First-principles data

compound  space group  functional  ΔH_f [eV atom⁻¹]
Cr4CN3  Cmmm, No. 65  LDA  -0.44
Ta3Al3N8  Pm, No. 6  SevenNet-l3i5 (machine-learned potential)  -1.12